First-principles data

Formula & System & Method & Remark & Result \\
\hline
bare TiN(100) & surface Ti atom (bonded to 5 N, and to F of the adsorbate; 0.1 Å below the adsorbate-free surface's top heavy atom; one of 2 alike) beside intact adsorbed SiF2, coverage 0.86 per nm² & PBEsol ΔSCF on r2SCAN+rVV10 geometries & its lab check passed, but had no case like this & ΔBE(Ti 2p3/2) vs. the substrate peak 0.12 eV \\
clean anatase TiO$_2$(101) & surface Ti atom (bonded to 5 O, and to F of the adsorbate; 0.9 Å below the adsorbate-free surface's top heavy atom; one of 2 alike) beside reacted hexafluorobutadiene (rearranged), θ = 0.86 nm⁻² & r2SCAN ΔSCF on r2SCAN+rVV10 geometries & its lab check passed, but had no case like this; other products may be lower; less sure for a transition metal in a compound & ΔBE(Ti 2p3/2) vs. the substrate peak -0.13 eV; Ti 2p3/2 initial-state shift vs. the substrate line -0.37 eV; final-state (screening) contribution to the Ti 2p3/2 binding energy shift from the substrate line 0.24 eV \\